{"formula": "(010)-oriented CdCl₄Na₂ surface", "sg": "#55", "case": "5.9 Å slab", "xc": "BLYP", "computed band gap [eV]": 3.7}